Si replacing Hf near the interface of (100)-oriented orthorhombic Hf0.5Zr0.5O2 on amorphous SiO2, layer: amorphous SiO2, distance from interface 1: 0.1 Å, bonded atoms: 6 O by TASK (remark: one site in one model; a metastable level in HSE06; includes a wider rearrangement of the stack; not converged with the cell's size; the same calculation in HSE06 missed its lab check) → ε(-1/-2) above the valence band of orthorhombic-phase Hf0.5Zr0.5O2 3.83 eV